First-principles data

tetragonal Al5NbTaTi (P4/mmm, No. 123) by PET-OMAD-S (machine-learned potential) → ΔHf -0.31 eV per atom
rhombohedral Al4P3As (R3m, No. 160) by SCAN (remark: doubtful: it includes the strain energy of another functional's geometry) → ΔHf -0.71 eV per atom
cubic LaCl3 (Fm-3m, No. 225) by LDA → ΔHf -2.43 eV per atom; vs experiment: LaCl3 (hexagonal, P63/m): formation enthalpy = -1073.2 kJ/mol
TiSnS4 (I-4) by PBEsol → ΔHf -0.67 eV per atom
tetragonal MgSb2 (I4/mcm, No. 140) by PBEsol → ΔHf -0.06 eV per atom
ZrTaNb2N4 (P4mm) by PBE → ΔHf -1.16 eV per atom
monoclinic BiMg4Ba2As3 (Cm, No. 8) by PBEsol → ΔHf -0.86 eV per atom
tetragonal Ti2CuRu (P4/mmm, No. 123) by PBE (remark: doubtful: it includes the strain energy of another functional's geometry) → ΔHf -0.38 eV per atom
rhombohedral WTiHfC2 (R3m, No. 160) by MACE-MPA-0 (machine-learned potential) → ΔHf -0.58 eV per atom
tetragonal MoTiC (I-4m2, No. 119) by PBEsol → ΔHf -0.45 eV per atom
tetragonal CSi5 (I-4m2, No. 119) by PET-OMAD-S (machine-learned potential) → ΔHf 0.19 eV per atom
rhombohedral TaTiGe2 (R-3m, No. 166) by PET-OMAD-S (machine-learned potential) → ΔHf -0.31 eV per atom
LuHgSn (F-43m) by r²SCAN (remark: doubtful: it includes the strain energy of another functional's geometry) → ΔHf -0.27 eV per atom
TaWNb2 (Fm-3m) by PBE (remark: doubtful: it includes the strain energy of another functional's geometry) → ΔHf 0.02 eV per atom
tetragonal AlRhRuTi (P4mm, No. 99) by PET-OMat-S (machine-learned potential) → ΔHf -0.89 eV per atom
Na3Li5O4 (P-43m) by PBEsol → ΔHf -1.52 eV per atom
Ga2NP (R3m) by PET-OMAD-S (machine-learned potential) → ΔHf -0.25 eV per atom
trigonal V2HfN3 (P-3m1, No. 164) by SevenNet-0 (machine-learned potential) → ΔHf -1.26 eV per atom
tetragonal MoTa (P4/nmm, No. 129) by PBEsol → ΔHf -0.13 eV per atom
tetragonal HgMgS2 (P-4m2, No. 115) by PBE → ΔHf -0.76 eV per atom
trigonal In3P2As (P3m1, No. 156) by PBEsol → ΔHf -0.19 eV per atom
cubic RuNbWTa (F-43m, No. 216) by MACE-MPA-0 (machine-learned potential) → ΔHf -0.13 eV per atom
tetragonal Al2GaScN4 (P4mm, No. 99) by MACE-MPA-0+D3(BJ) (machine-learned potential) → ΔHf -1.17 eV per atom
tetragonal BeCd2SeTe2 (I-4m2, No. 119) by PET-OMat-S (machine-learned potential) → ΔHf -0.45 eV per atom